Relaxed structures from a DFT study of these cases:
- Zn on In's site with added H near the interface of amorphous HfO2 on amorphous In2O3
- Zn on In's site near the interface of amorphous HfO2 on amorphous In2O3

They can include metastable forms and reference structures, such as a clean host or a free molecule. Learned potentials proposed many of the starting structures, and made any amorphous part.

A periodic cell (HHf40In51O158Zn, charge +2, net moment 2 μB), relaxed in r2SCAN:
251
Lattice="11 0 0 0 11 0 0 0 26.2338" pbc="T T T"
O 10.887 9.502 0.025
Hf 7.708 8.171 0.234
Hf 5.479 5.551 0.271
O 9.515 7.182 0.291
O 5.842 9.5 0.25
O 10.957 4.574 0.421
O 3.802 6.523 0.55
In 9.831 0.242 0.623
O 1.075 0.846 0.555
O 7.737 0.872 0.734
In 1.743 5.721 0.698
O 2.71 3.703 0.985
O 2.796 9.704 1.133
In 5.734 0.373 1.383
In 0.762 2.901 1.378
In 4.329 8.336 1.463
O 3.785 1.299 1.586
O 6.439 7.268 1.664
O 8.649 9.355 1.702
O 9.91 1.989 1.877
In 10.689 8.375 1.93
In 7.94 2.87 2.014
O 5.544 4.658 2.043
O 1.475 7.323 2.141
In 2.137 0.177 2.466
O 6.104 2.058 2.629
In 4.191 3.103 2.677
O 1.016 4.81 2.88
O 8.248 4.721 3.022
O 0.186 10.237 3.088
O 5.612 10.191 3.223
O 1.37 1.983 3.275
In 6.495 5.938 3.404
O 4.227 7.534 3.442
In 7.448 9.165 3.356
In 10.139 5.365 3.597
In 2.348 6.483 3.822
O 9.994 7.485 3.763
In 10.298 1.427 3.897
O 8.257 1.973 4.074
O 3.493 4.523 4.169
O 7.12 7.552 4.53
O 2.667 10.57 4.51
In 6.335 0.956 4.55
O 4.339 1.989 4.634
In 1.57 3.626 4.641
O 10.425 3.445 4.749
In 4.216 9.06 4.9
O 7.856 10.405 4.979
In 0.781 9.612 5.051
O 6.396 4.974 5.35
O 2.228 8.073 5.35
In 8.29 3.582 5.463
O 1.269 5.604 5.566
O 10.705 0.493 5.699
O 9.192 5.508 5.663
In 8.942 7.546 5.661
In 4.773 3.703 5.796
In 3.19 0.883 6.132
O 6.689 2.387 6.202
O 5.077 10.68 6.189
O 1.829 2.581 6.434
O 10.355 8.911 6.496
O 4.619 7.908 6.709
In 8.985 10.591 6.673
In 10.735 4.949 6.978
In 6.045 6.327 6.995
In 2.61 6.715 7.01
O 4.186 5.203 7.223
O 7.528 7.892 7.198
O 9.614 3.128 7.435
In 0.316 1.618 7.522
O 4.204 2.344 7.461
O 1.883 10.901 7.61
In 6.013 1.403 7.878
In 5.713 9.374 7.893
O 1.529 5.02 8.138
O 7.414 10.8 8.126
O 10.079 6.48 8.28
O 10.137 0.128 8.395
In 2.944 3.614 8.517
O 7.246 5.229 8.563
In 0.396 9.275 8.557
O 1.76 7.682 8.66
O 4.714 0.012 9.043
In 8.267 7.204 9.071
In 8.645 3.512 9.336
O 5.997 7.863 9.285
O 1.475 2.189 9.358
In 2.651 0.385 9.6
O 6.606 2.461 9.591
In 0.632 6.031 9.72
O 9.579 8.879 9.679
In 8.684 10.84 9.99
O 10.36 4.378 10.066
In 5.992 4.6 10.131
H 3.106 7.493 10.055
O 4.011 4.236 10.158
O 1.329 10.015 10.404
O 9.296 1.84 10.639
In 5.544 0.891 10.855
O 6.65 10.03 10.939
O 3.351 7.466 11.003
In 0.328 2.857 11.1
O 7.958 7.305 11.158
Zn 5.947 8.085 11.174
O 3.575 1.211 11.335
O 7.708 4.297 11.358
O 1.624 4.73 11.522
O 0.418 7.142 11.455
O 5.633 6.107 11.613
In 9.673 8.278 11.807
In 3.613 5.433 11.912
In 1.87 8.676 11.874
O 9.029 10.294 12.046
In 8.295 2.626 12.449
O 6.75 1.185 12.465
In 7.543 5.952 12.707
O 0.943 1.576 12.775
O 10.215 3.674 12.907
In 0.166 5.515 12.933
In 3.01 2.293 13.049
O 4.47 3.76 13.119
O 5.88 8.586 13.119
In 7.184 10.246 13.214
O 0.232 9.018 13.296
O 9.428 6.809 13.424
O 3.151 9.155 13.432
In 10.364 10.889 13.517
O 3.608 6.3 13.902
O 9.271 1.566 14.043
O 7.251 3.398 14.24
O 1.633 3.912 14.191
O 6.447 5.966 14.486
O 3.687 1.024 14.577
Hf 0.15 2.64 14.589
Hf 4.444 8.075 14.555
O 8.891 9.418 14.624
Hf 5.445 4.127 14.844
O 0.682 6.338 14.82
In 2.26 10.457 14.781
O 6.942 0.296 15.121
Hf 10.433 7.961 15.149
O 0.53 0.545 15.19
Hf 2.426 5.489 15.471
O 6.356 8.432 15.522
Hf 7.997 2.12 15.672
O 9.701 3.549 15.709
O 1.21 8.846 15.714
O 3.614 3.849 15.893
O 3.904 9.7 16.007
Hf 4.942 0.6 16.192
O 9.088 6.388 16.167
O 5.926 2.519 16.274
O 3.45 7.148 16.266
Hf 7.106 6.696 16.358
Hf 8.103 9.997 16.482
O 9.218 0.709 16.624
O 0.969 2.489 16.584
O 5.738 5.214 16.698
O 9.857 8.904 16.942
Hf 9.381 4.69 17.311
Hf 2.382 8.524 17.332
Hf 0.171 0.844 17.431
O 1.834 5.064 17.371
O 8.069 3.151 17.537
O 7.266 8.357 17.523
O 6.313 10.804 17.477
O 3.613 1.085 17.581
Hf 2.62 3.134 17.646
O 1.371 10.313 17.983
Hf 6.293 3.92 18.075
O 0.835 7.443 18.102
O 7.643 5.596 18.247
O 4.451 3.34 18.565
O 10.66 4.463 18.761
O 8.545 10.156 18.801
O 1.524 1.676 18.948
O 10.089 1.56 19.028
Hf 10.229 8.613 18.969
Hf 6.548 9.694 19.125
O 3.253 9.036 19.157
Hf 1.291 5.811 19.345
Hf 2.937 0.136 19.406
O 5.849 7.885 19.519
O 2.171 3.884 19.623
O 3.219 6.251 19.615
O 9.031 7.296 19.797
O 4.98 10.768 19.902
Hf 0.253 2.939 20.136
O 6.142 4.478 20.101
Hf 7.153 6.42 20.238
Hf 8.965 0.55 20.411
O 10.559 10 20.373
Hf 4.115 3.654 20.535
O 7.229 1.799 20.56
O 0.473 7.52 20.577
Hf 4.048 7.666 20.582
O 3.659 1.696 20.811
O 7.212 10.248 21.037
O 0.327 4.948 21.15
O 1.996 10.71 21.224
O 9.603 2.477 21.322
O 8.479 5.144 21.251
Hf 5.66 0.782 21.554
O 5.485 6.621 21.576
Hf 7.495 3.484 21.812
Hf 9.914 6.555 21.847
Hf 0.892 9.117 21.831
O 1.113 2.479 21.977
O 3.223 4.712 21.973
O 7.836 7.575 21.979
O 5.409 2.844 22.138
O 2.777 8.032 22.1
O 9.29 0.146 22.376
O 10.022 8.539 22.667
O 4.281 10.913 22.725
Hf 2.514 1.075 22.816
Hf 8.05 9.563 22.889
Hf 1.337 4.459 23.005
O 6.511 4.769 23.194
O 0.632 6.468 23.185
Hf 10.252 1.778 23.271
Hf 6.56 6.779 23.419
O 6.793 0.308 23.498
O 8.235 2.757 23.49
Hf 4.471 4.401 23.605
O 6.174 8.815 23.626
O 0.829 0.555 23.756
O 3.028 2.82 23.807
O 9.182 6.284 23.888
O 1.171 9.007 23.891
O 10.772 3.656 23.985
O 4.638 6.409 24.094
Hf 2.647 7.291 24.091
O 2.526 5.223 24.464
Hf 5.045 10.295 24.539
Hf 10.466 7.871 24.722
O 8.575 9.021 24.81
O 3.152 0.439 24.857
O 3.54 8.917 24.947
O 9.388 1.111 25.007
Hf 7.457 1.764 25.092
In 9.405 4.728 25.303
O 4.986 3.89 25.504
O 6.925 6.551 25.466
O 5.502 1.136 25.565
O 1.249 7.298 25.627
Hf 1.803 10.118 25.586
In 3.562 2.258 25.87
O 7.877 3.557 26.158

A periodic cell (HHf40In51O158Zn, charge +2), relaxed in r2SCAN:
251
Lattice="11 0 0 0 11 0 0 0 26.2338" pbc="T T T"
O 10.876 9.493 0.011
Hf 7.723 8.113 0.233
Hf 5.662 5.421 0.331
O 9.535 7.143 0.272
O 5.809 9.421 0.314
O 10.976 4.57 0.457
In 1.832 5.658 0.544
O 3.945 6.365 0.506
In 9.82 0.225 0.63
O 1.065 0.845 0.558
O 7.732 0.866 0.744
O 2.733 3.658 0.995
O 2.747 9.707 1.089
In 4.187 8.251 1.301
In 5.744 0.304 1.421
In 0.777 2.884 1.387
O 3.811 1.265 1.614
O 6.618 7.063 1.627
O 8.672 9.336 1.686
O 9.922 1.969 1.899
In 10.776 8.322 1.871
In 7.946 2.836 2.039
O 1.593 7.261 2.031
O 5.638 4.546 2.114
In 2.143 0.164 2.445
O 6.142 1.975 2.667
In 4.238 3.047 2.721
O 1.079 4.788 2.915
O 8.297 4.656 3.105
O 0.246 10.181 3.074
O 1.401 1.966 3.286
O 4.295 7.518 3.314
O 5.681 10.19 3.335
In 6.551 5.917 3.425
In 7.531 9.176 3.372
In 10.196 5.336 3.576
O 10.093 7.458 3.725
In 2.421 6.442 3.752
In 10.339 1.427 3.923
O 8.308 1.964 4.108
O 3.57 4.513 4.201
O 7.201 7.547 4.526
O 2.754 10.574 4.509
In 6.412 0.96 4.605
In 1.639 3.611 4.648
O 4.414 1.999 4.682
O 10.493 3.435 4.79
In 4.29 9.052 4.782
In 0.867 9.592 5.02
O 7.948 10.399 5.008
O 2.306 8.04 5.26
O 6.449 5.008 5.381
In 8.344 3.608 5.456
O 1.377 5.591 5.59
In 9.044 7.553 5.629
O 10.788 0.47 5.7
O 9.274 5.522 5.657
In 4.857 3.717 5.854
In 3.276 0.875 6.15
O 6.773 2.406 6.246
O 5.184 10.748 6.29
O 1.924 2.583 6.446
O 10.476 8.892 6.491
O 4.685 7.949 6.579
In 9.063 10.536 6.699
In 10.831 4.966 6.955
In 6.136 6.441 6.962
In 2.721 6.711 6.96
O 7.654 8.027 7.162
O 4.312 5.228 7.338
In 0.399 1.636 7.497
O 4.287 2.34 7.479
O 9.736 3.164 7.465
O 2.012 10.882 7.64
In 6.1 1.396 7.933
In 5.759 9.422 7.869
O 1.631 5.009 8.163
O 7.525 10.805 8.241
O 10.158 6.503 8.26
O 10.267 0.13 8.357
In 2.995 3.564 8.53
O 7.373 5.347 8.463
In 0.507 9.269 8.527
O 1.872 7.674 8.621
In 8.337 7.29 9.031
O 5.944 7.835 9.131
O 4.879 0.164 9.293
In 8.758 3.619 9.326
O 1.529 2.161 9.356
O 6.752 2.65 9.47
In 2.747 0.351 9.647
In 0.699 6.059 9.685
O 9.661 8.935 9.665
In 6.067 4.703 9.925
In 8.886 10.99 9.949
H 2.995 7.453 9.979
O 10.445 4.449 10.144
O 4.239 3.751 10.23
O 1.401 9.967 10.392
O 9.418 1.92 10.614
In 5.259 1.783 10.94
O 3.329 7.367 10.909
Zn 5.389 7.752 10.911
In 0.39 2.846 11.092
O 7.89 7.365 11.078
O 7.757 4.378 11.278
O 0.413 7.128 11.424
O 3.388 1.196 11.488
O 1.701 4.691 11.527
O 5.556 5.889 11.55
In 9.63 8.279 11.767
In 1.862 8.622 11.88
O 6.862 1.159 12.014
In 3.657 5.178 11.991
O 8.882 10.287 11.953
In 8.281 2.711 12.405
In 7.508 6.025 12.64
O 0.804 1.528 12.774
O 5.582 8.164 12.809
O 10.201 3.674 12.899
In 0.115 5.514 12.871
O 4.514 3.488 13.068
In 2.855 2.243 13.23
O 0.136 9.046 13.227
O 5.426 9.573 13.216
In 7.247 10.542 13.302
O 9.406 6.836 13.372
In 10.339 10.927 13.419
O 2.963 8.896 13.551
O 9.147 1.538 13.986
O 3.899 5.968 14.051
O 7.121 3.333 14.158
O 1.584 3.822 14.193
O 6.633 5.918 14.499
O 3.582 0.939 14.643
Hf 0.037 2.617 14.61
O 8.79 9.457 14.591
O 0.704 6.354 14.702
Hf 4.473 8.05 14.655
Hf 5.377 4.231 14.804
In 2.183 10.369 14.802
Hf 10.379 7.975 15.113
O 6.841 0.407 15.166
O 0.453 0.522 15.162
Hf 2.385 5.46 15.479
O 6.231 8.399 15.585
Hf 7.9 2.197 15.677
O 9.605 3.607 15.656
O 1.136 8.781 15.692
O 3.553 3.807 15.883
O 3.812 9.697 16.073
Hf 4.871 0.575 16.22
O 9.144 6.49 16.198
O 3.325 7.15 16.223
O 5.864 2.588 16.299
Hf 7.099 6.81 16.399
Hf 8.05 10.024 16.485
O 9.123 0.781 16.592
O 0.852 2.466 16.593
O 5.67 5.328 16.671
O 9.93 9.163 16.868
Hf 9.339 4.732 17.301
O 1.747 5.046 17.347
Hf 2.274 8.508 17.341
Hf 0.077 0.793 17.415
O 8.011 3.21 17.526
O 6.223 10.682 17.463
O 3.618 1.139 17.635
Hf 2.543 3.11 17.651
O 7.641 8.341 17.687
O 1.437 10.367 17.868
Hf 6.206 3.983 18.012
O 0.68 7.447 18.088
O 7.61 5.614 18.23
O 4.365 3.434 18.546
O 10.59 4.454 18.765
O 8.498 10.297 18.8
O 1.465 1.657 18.94
Hf 9.999 8.591 18.862
O 10.041 1.562 19.034
Hf 6.561 9.635 19.118
O 3.143 9.025 19.161
Hf 1.199 5.812 19.347
Hf 2.894 0.124 19.383
O 5.793 7.824 19.38
O 2.103 3.877 19.625
O 3.132 6.257 19.555
O 9.004 7.221 19.873
O 4.941 10.686 19.905
Hf 0.207 2.925 20.134
O 6.104 4.454 20.08
Hf 7.111 6.388 20.215
O 10.518 9.922 20.261
Hf 8.926 0.566 20.423
Hf 4.074 3.647 20.524
Hf 4 7.662 20.5
O 7.194 1.775 20.588
O 0.443 7.442 20.578
O 3.651 1.677 20.773
O 7.185 10.218 21.048
O 0.267 4.905 21.166
O 1.926 10.731 21.215
O 9.566 2.466 21.345
O 8.42 5.116 21.259
Hf 5.614 0.751 21.521
O 5.45 6.641 21.497
Hf 0.841 9.083 21.737
Hf 7.439 3.471 21.827
Hf 9.88 6.517 21.83
O 1.077 2.454 21.984
O 3.181 4.702 21.97
O 7.787 7.56 21.999
O 2.754 8.059 22.029
O 5.36 2.83 22.138
O 9.315 0.106 22.375
O 9.999 8.505 22.628
O 4.255 10.907 22.733
Hf 2.475 1.061 22.816
Hf 8.041 9.539 22.89
Hf 1.311 4.435 23.006
O 6.447 4.778 23.177
O 0.672 6.463 23.153
Hf 10.226 1.771 23.284
Hf 6.443 6.801 23.369
O 6.783 0.312 23.522
O 8.204 2.772 23.518
Hf 4.43 4.385 23.61
O 6.149 8.831 23.636
O 0.819 0.582 23.829
O 2.994 2.81 23.809
O 1.143 9.026 23.823
O 9.255 6.249 23.895
O 4.526 6.43 23.934
O 10.763 3.636 24.015
Hf 2.604 7.296 23.996
O 2.484 5.208 24.504
Hf 5.024 10.294 24.538
Hf 10.465 7.853 24.68
O 8.582 8.992 24.8
O 3.151 0.434 24.858
O 3.51 8.896 24.938
O 9.356 1.116 25.023
Hf 7.426 1.754 25.097
In 9.415 4.725 25.335
O 6.893 6.557 25.386
O 5.01 3.848 25.488
Hf 1.759 10.125 25.524
O 5.496 1.087 25.609
O 1.259 7.321 25.595
In 3.572 2.231 25.881
O 7.819 3.614 26.203

A periodic cell (HHf40In51O158Zn, charge +1, net moment 1 μB), relaxed in r2SCAN:
251
Lattice="11 0 0 0 11 0 0 0 26.2338" pbc="T T T"
O 10.886 9.5 0.012
Hf 7.718 8.154 0.211
Hf 5.525 5.514 0.293
O 9.522 7.169 0.274
O 5.836 9.487 0.254
O 10.974 4.58 0.409
O 3.847 6.486 0.542
In 9.839 0.242 0.621
O 1.072 0.846 0.559
In 1.777 5.713 0.612
O 7.736 0.873 0.737
O 2.716 3.694 0.987
O 2.788 9.691 1.114
In 5.732 0.361 1.382
In 0.763 2.913 1.394
In 4.321 8.319 1.429
O 3.784 1.288 1.587
O 6.472 7.233 1.649
O 8.656 9.348 1.676
O 9.909 1.994 1.878
In 10.704 8.355 1.902
In 7.934 2.868 2.018
O 5.567 4.633 2.069
O 1.484 7.279 2.1
In 2.128 0.167 2.447
O 6.103 2.042 2.629
In 4.19 3.089 2.683
O 1.012 4.781 2.887
O 8.256 4.719 3.029
O 0.192 10.217 3.074
O 5.619 10.187 3.229
O 1.371 1.971 3.283
In 7.465 9.171 3.335
In 6.506 5.942 3.413
O 4.235 7.53 3.413
In 10.149 5.363 3.599
O 10.006 7.483 3.749
In 2.356 6.467 3.793
In 10.293 1.43 3.898
O 8.255 1.985 4.074
O 3.496 4.523 4.169
O 7.129 7.567 4.517
O 2.675 10.572 4.502
In 6.343 0.955 4.552
O 4.347 1.997 4.637
In 1.569 3.622 4.647
O 10.425 3.438 4.762
In 4.229 9.061 4.874
O 7.886 10.415 4.947
In 0.789 9.61 5.038
O 2.235 8.066 5.313
O 6.405 4.996 5.366
In 8.297 3.591 5.468
O 1.27 5.606 5.56
O 10.709 0.491 5.694
O 9.205 5.518 5.658
In 8.945 7.553 5.651
In 4.787 3.714 5.799
In 3.2 0.882 6.13
O 6.696 2.397 6.2
O 5.083 10.687 6.185
O 1.839 2.581 6.438
O 10.371 8.909 6.489
O 4.616 7.921 6.685
In 8.989 10.578 6.665
In 10.738 4.976 6.988
In 6.047 6.354 7.022
In 2.62 6.727 6.988
O 4.192 5.214 7.225
O 7.545 7.914 7.183
O 9.624 3.15 7.442
In 0.317 1.626 7.514
O 4.216 2.351 7.453
O 1.884 10.9 7.605
In 6.022 1.397 7.871
In 5.703 9.379 7.907
O 1.542 5.037 8.131
O 7.417 10.803 8.086
O 10.063 6.496 8.3
O 10.145 0.136 8.387
In 2.948 3.618 8.508
O 7.258 5.248 8.56
O 1.775 7.694 8.643
In 0.397 9.277 8.559
O 4.705 0.037 9.053
In 8.233 7.254 9.089
O 1.481 2.188 9.35
In 8.681 3.566 9.344
O 5.994 7.884 9.294
In 2.647 0.378 9.598
O 6.601 2.487 9.58
In 0.648 6.065 9.707
O 9.581 8.904 9.684
In 8.708 10.891 9.992
O 10.42 4.395 10.057
In 6.007 4.603 10.118
H 3.191 7.431 10.108
O 4.028 4.194 10.155
O 1.351 9.992 10.414
O 9.324 1.872 10.63
In 5.485 1.065 10.853
O 6.758 10.355 10.871
In 0.354 2.868 11.102
O 3.413 7.426 11.06
O 7.941 7.333 11.18
Zn 5.779 7.943 11.198
O 7.772 4.304 11.309
O 3.521 1.212 11.363
O 0.448 7.16 11.446
O 1.659 4.734 11.55
O 5.652 5.973 11.681
In 9.685 8.284 11.806
In 1.905 8.668 11.901
In 3.649 5.343 11.969
O 9.039 10.291 12.062
In 8.315 2.646 12.438
O 6.779 1.147 12.45
In 7.594 5.942 12.712
O 0.907 1.568 12.767
O 10.228 3.686 12.893
In 0.184 5.521 12.929
O 5.822 8.635 13.039
In 2.964 2.271 13.112
O 4.486 3.652 13.107
In 7.189 10.19 13.236
O 0.227 9.038 13.3
O 9.475 6.811 13.414
O 3.141 9.045 13.501
In 10.395 10.932 13.469
O 9.255 1.582 14.03
O 3.899 6.104 14.057
O 7.191 3.412 14.167
O 1.63 3.885 14.21
O 6.639 5.991 14.547
O 3.652 0.988 14.594
Hf 0.119 2.646 14.611
Hf 4.562 8.067 14.637
O 8.814 9.36 14.631
Hf 5.414 4.256 14.81
O 0.754 6.382 14.757
In 2.256 10.404 14.809
O 6.898 0.326 15.116
Hf 10.443 7.99 15.143
O 0.52 0.538 15.173
Hf 2.441 5.5 15.505
Hf 7.95 2.172 15.641
O 9.669 3.62 15.661
O 6.257 8.435 15.706
O 1.22 8.803 15.703
O 3.606 3.848 15.908
O 3.895 9.719 16.035
Hf 4.931 0.597 16.188
O 9.186 6.502 16.239
O 5.907 2.577 16.26
O 3.396 7.167 16.284
Hf 7.137 6.819 16.443
Hf 8.082 10.028 16.479
O 9.157 0.782 16.587
O 0.899 2.467 16.605
O 5.714 5.324 16.702
O 10.015 9.243 16.881
Hf 9.383 4.726 17.298
Hf 0.121 0.779 17.408
O 1.78 5.06 17.364
Hf 2.317 8.505 17.36
O 8.046 3.202 17.497
O 6.267 10.706 17.466
O 3.659 1.145 17.608
Hf 2.586 3.121 17.646
O 7.763 8.345 17.74
O 1.516 10.387 17.864
Hf 6.253 3.969 18.018
O 0.705 7.469 18.107
O 7.651 5.602 18.251
O 4.412 3.415 18.552
O 10.627 4.454 18.772
Hf 9.978 8.598 18.84
O 8.514 10.332 18.805
O 1.508 1.662 18.943
O 10.086 1.558 19.028
Hf 6.586 9.653 19.117
O 3.189 9.028 19.183
Hf 2.935 0.134 19.371
Hf 1.229 5.821 19.358
O 5.833 7.828 19.389
O 2.141 3.883 19.626
O 3.167 6.26 19.574
O 9.055 7.193 19.89
O 4.976 10.709 19.897
Hf 0.247 2.924 20.128
O 6.134 4.46 20.087
Hf 7.144 6.393 20.222
O 10.533 9.906 20.249
Hf 8.953 0.58 20.414
Hf 4.1 3.651 20.524
Hf 4.034 7.661 20.524
O 7.217 1.782 20.577
O 0.496 7.429 20.616
O 3.675 1.685 20.777
O 7.203 10.223 21.044
O 0.301 4.908 21.171
O 1.951 10.727 21.206
O 9.594 2.474 21.331
O 8.442 5.12 21.281
Hf 5.637 0.758 21.526
O 5.484 6.641 21.531
Hf 0.865 9.085 21.74
Hf 7.463 3.47 21.822
Hf 9.908 6.521 21.833
O 1.103 2.456 21.981
O 3.21 4.711 21.973
O 7.812 7.577 21.987
O 5.386 2.833 22.14
O 2.785 8.038 22.056
O 9.335 0.109 22.36
O 10.021 8.514 22.635
O 4.27 10.908 22.721
Hf 2.49 1.052 22.812
Hf 8.055 9.546 22.876
Hf 1.33 4.438 23.012
O 6.478 4.764 23.196
O 0.646 6.448 23.2
Hf 10.246 1.768 23.273
Hf 6.52 6.783 23.392
O 6.796 0.303 23.5
O 8.227 2.756 23.5
Hf 4.454 4.388 23.607
O 6.174 8.814 23.64
O 0.83 0.576 23.809
O 3.007 2.811 23.805
O 1.163 9.018 23.829
O 9.2 6.273 23.891
O 10.768 3.638 23.995
O 4.597 6.414 24.021
Hf 2.637 7.295 24.028
O 2.511 5.218 24.49
Hf 5.043 10.294 24.531
Hf 10.476 7.863 24.687
O 8.591 9.011 24.796
O 3.155 0.426 24.858
O 3.533 8.908 24.917
O 9.374 1.098 25.005
Hf 7.449 1.754 25.089
In 9.405 4.726 25.304
O 6.908 6.549 25.438
O 4.979 3.882 25.507
O 5.498 1.128 25.569
O 1.273 7.348 25.608
Hf 1.793 10.094 25.551
In 3.547 2.243 25.869
O 7.862 3.568 26.165

A periodic cell (HHf40In51O158Zn), relaxed in r2SCAN:
251
Lattice="11 0 0 0 11 0 0 0 26.2338" pbc="T T T"
O 10.884 9.501 0.015
Hf 7.715 8.152 0.214
Hf 5.561 5.507 0.328
O 9.52 7.158 0.263
O 5.838 9.484 0.252
O 10.988 4.584 0.414
O 3.877 6.48 0.536
In 9.838 0.247 0.625
O 1.068 0.844 0.569
In 1.799 5.714 0.592
O 7.734 0.879 0.739
O 2.719 3.696 0.996
O 2.796 9.687 1.116
In 5.731 0.361 1.387
In 0.764 2.922 1.422
In 4.329 8.313 1.439
O 3.78 1.288 1.594
O 6.488 7.21 1.644
O 8.669 9.348 1.664
O 9.905 1.995 1.889
In 10.721 8.343 1.907
In 7.931 2.883 2.042
O 5.571 4.631 2.105
O 1.507 7.266 2.092
In 2.127 0.161 2.455
O 6.099 2.038 2.631
In 4.186 3.087 2.7
O 1.015 4.77 2.9
O 8.247 4.741 3.036
O 0.205 10.194 3.079
O 5.631 10.175 3.212
O 1.37 1.962 3.293
In 7.494 9.192 3.334
O 4.256 7.514 3.415
In 6.487 5.957 3.458
In 10.151 5.345 3.618
O 10.021 7.465 3.742
In 2.358 6.454 3.801
In 10.281 1.425 3.915
O 8.246 2.006 4.081
O 3.494 4.529 4.182
O 7.155 7.593 4.508
O 2.69 10.559 4.496
In 6.339 0.955 4.56
O 4.341 2.017 4.639
In 1.568 3.613 4.669
O 10.424 3.425 4.751
In 4.249 9.052 4.881
O 7.924 10.446 4.924
In 0.808 9.606 5.055
O 2.244 8.049 5.307
O 6.409 5.035 5.419
In 8.299 3.593 5.504
O 1.264 5.593 5.579
In 8.957 7.53 5.649
O 10.711 0.469 5.694
O 9.234 5.5 5.683
In 4.799 3.731 5.815
In 3.21 0.874 6.127
O 5.112 10.701 6.146
O 6.682 2.409 6.195
O 1.826 2.553 6.444
O 10.39 8.882 6.487
O 4.621 7.931 6.675
In 8.997 10.539 6.671
In 10.748 4.943 7.038
In 2.618 6.714 6.999
In 6.022 6.36 7.16
O 7.597 7.906 7.196
O 4.179 5.202 7.25
O 9.621 3.104 7.418
In 0.321 1.58 7.534
O 4.213 2.342 7.452
O 1.887 10.87 7.579
In 6.014 1.368 7.843
In 5.741 9.327 7.945
O 1.562 5.015 8.149
O 7.412 10.778 8.056
O 10.119 6.493 8.323
O 10.137 0.09 8.401
In 2.955 3.589 8.536
O 7.298 5.163 8.576
In 0.38 9.223 8.582
O 1.787 7.67 8.66
O 4.711 10.965 8.971
In 8.277 7.178 9.09
O 5.945 7.644 9.168
In 8.661 3.479 9.336
O 1.502 2.141 9.36
In 2.67 0.321 9.568
O 6.617 2.428 9.56
O 9.577 8.861 9.708
In 0.682 6.015 9.76
O 10.433 4.316 9.967
In 8.655 10.814 10.007
H 3.15 7.438 10.107
O 4.03 4.173 10.181
In 6.015 4.566 10.151
O 1.357 9.965 10.405
O 9.3 1.818 10.637
In 5.613 0.847 10.805
O 6.74 10.074 10.792
In 0.335 2.84 11.102
O 3.369 7.423 11.06
Zn 5.917 7.997 11.124
O 7.939 7.279 11.172
O 3.63 1.081 11.293
O 7.776 4.294 11.317
O 1.639 4.764 11.522
O 0.407 7.151 11.473
O 5.649 5.984 11.682
In 9.647 8.272 11.837
In 1.873 8.658 11.919
In 3.637 5.377 11.958
O 9.019 10.292 12.09
In 8.26 2.621 12.432
O 6.67 1.258 12.514
In 7.561 5.914 12.747
O 1.033 1.666 12.774
O 10.207 3.677 12.862
In 3.089 2.173 12.976
In 0.179 5.511 12.972
O 4.447 3.681 13.125
O 5.819 8.636 13.056
In 7.089 10.277 13.113
O 0.195 9.026 13.328
O 9.437 6.791 13.443
O 3.129 9.018 13.515
In 10.213 10.827 13.677
O 9.245 1.617 14.029
O 3.864 6.114 14.06
O 7.216 3.553 14.214
O 1.534 4.038 14.249
O 3.664 0.985 14.576
Hf 0.151 2.661 14.564
O 6.522 6.109 14.558
Hf 4.601 8.051 14.617
O 8.797 9.375 14.646
Hf 5.378 4.299 14.82
O 0.734 6.452 14.786
In 2.252 10.413 14.776
O 6.888 0.348 15.128
O 0.52 0.551 15.158
Hf 10.431 7.989 15.173
Hf 2.412 5.533 15.513
Hf 7.936 2.207 15.624
O 9.694 3.622 15.668
O 1.197 8.853 15.72
O 6.253 8.486 15.764
O 3.579 3.876 15.918
O 3.872 9.746 16.048
Hf 4.923 0.606 16.182
O 9.151 6.511 16.246
O 5.89 2.602 16.253
O 3.395 7.19 16.299
Hf 7.112 6.847 16.471
Hf 8.045 10.049 16.483
O 9.148 0.796 16.57
O 0.922 2.466 16.584
O 5.701 5.338 16.722
O 9.994 9.267 16.892
Hf 9.379 4.729 17.286
Hf 2.322 8.543 17.342
Hf 0.111 0.806 17.401
O 1.757 5.08 17.379
O 8.039 3.212 17.49
O 6.248 10.731 17.487
O 3.653 1.164 17.613
Hf 2.576 3.145 17.642
O 7.768 8.362 17.771
O 1.492 10.416 17.889
Hf 6.246 3.975 18.021
O 0.696 7.497 18.105
O 7.64 5.609 18.264
O 4.403 3.432 18.559
O 10.613 4.47 18.777
Hf 9.967 8.62 18.84
O 8.498 10.364 18.811
O 1.497 1.692 18.947
O 10.076 1.581 19.028
Hf 6.577 9.675 19.129
O 3.181 9.053 19.182
Hf 2.923 0.161 19.366
Hf 1.218 5.845 19.351
O 5.823 7.844 19.381
O 2.132 3.907 19.636
O 3.157 6.276 19.585
O 9.053 7.206 19.896
O 4.963 10.723 19.914
Hf 0.238 2.948 20.129
O 6.126 4.471 20.095
Hf 7.139 6.407 20.217
O 10.514 9.928 20.26
Hf 8.949 0.599 20.418
Hf 4.087 3.674 20.528
Hf 4.025 7.687 20.515
O 7.207 1.801 20.585
O 0.491 7.452 20.618
O 3.667 1.707 20.783
O 7.193 10.243 21.055
O 0.288 4.929 21.177
O 1.939 10.753 21.21
O 9.586 2.493 21.336
O 8.431 5.138 21.288
Hf 5.627 0.778 21.534
O 5.479 6.662 21.518
Hf 0.857 9.108 21.739
Hf 7.45 3.49 21.828
Hf 9.902 6.539 21.833
O 1.095 2.48 21.988
O 3.199 4.727 21.986
O 7.805 7.596 21.992
O 2.78 8.068 22.05
O 5.375 2.85 22.152
O 9.326 0.13 22.37
O 10.016 8.532 22.638
O 4.262 10.93 22.731
Hf 2.479 1.071 22.818
Hf 8.051 9.563 22.883
Hf 1.32 4.456 23.017
O 6.465 4.784 23.198
O 0.654 6.472 23.198
Hf 10.237 1.792 23.279
Hf 6.496 6.804 23.382
O 6.791 0.32 23.515
O 8.213 2.772 23.506
Hf 4.445 4.402 23.619
O 6.166 8.834 23.638
O 0.819 0.6 23.812
O 3.001 2.825 23.817
O 1.159 9.041 23.828
O 9.214 6.286 23.892
O 10.756 3.663 24.001
O 4.572 6.438 23.985
Hf 2.629 7.313 24.016
O 2.5 5.233 24.506
Hf 5.037 10.309 24.537
Hf 10.475 7.878 24.686
O 8.588 9.021 24.8
O 3.145 0.437 24.867
O 3.53 8.92 24.911
O 9.371 1.123 25.015
Hf 7.443 1.773 25.102
In 9.406 4.759 25.331
O 6.898 6.56 25.424
O 4.981 3.896 25.516
O 5.492 1.14 25.578
O 1.278 7.369 25.609
Hf 1.793 10.096 25.563
In 3.546 2.251 25.879
O 7.852 3.596 26.182
